First-principles data

Q: What does r²SCAN on r²SCAN+rVV10 geometries give for a surface Ir atom (bonded to 9 Ir, and to N of the adsorbate; 0.1 Å above the adsorbate-free surface's top heavy atom) beside intact adsorbed NH3 on clean (111) surface of iridium (adsorbed at a surface density of 0.98 × 10¹⁴ per cm²)?
A: The ground-state Bader charge of Ir is 0.12 e and the Bader charge of Ir with the core hole (hole charge included) is -0.04 e.